Simulation summary

| Formula | Space group | System | Theory | Result |
|---|---|---|---|---|
| ordered Sn₀.₅Ge₀.₅O₂ | Cmmm | neutral Ge vacancy, simulation box of 24 atoms | LDA | net spin moment of the cell 3.967 μB; largest spin moment on one atom 0.461 μB |
| SnZrHfSe₅S | - | 2D sheet | PBEsol | theoretical band gap 0.48 eV |
| TaAsP | C2/m | - | PET-OMat-S (machine-learned potential) | bulk modulus 129 GPa |
| WC-type TaC | P-6m2 | - | RPBE | density of states within about 0.2 eV of the Fermi level 0.816 states/eV per atom; mean Fermi velocity 3.703 10⁵ m/s |
| NiFe₂Ru(1 1 0) surface | P4/mmm | 4.2 Å thick layer | PBE | density of states within about 0.2 eV of the Fermi level 1.238 states/eV per atom; spin polarisation near the Fermi level 9.55 %; largest spin moment on one atom 3.021 μB |
| Pd₄As₃PBr₄ | P1 | - | PBE | volume 23.4 Å³ per atom |
| GeSb₂S₄ | R3m | neutral Sb vacancy (site 2 of 2), 28-atom cell, μi = μi(pure element) | rVV10 | formation energy 1.18 eV |
| ordered Hf₀.₅Zr₀.₅O₂(1 1 0) surface | I4₁/a | 3.6 Å thick layer | PBE | surface energy 0.80 J/m² |